Calculated properties

ScAlBN3 in P3m1 by AM05 -> calculated band gap 2.65 eV
trigonal AlGa₅N₆ in #156, -2.4% biaxial strain in the (0001) plane by PBEsol -> strain normal to the (0001) plane 1.180 %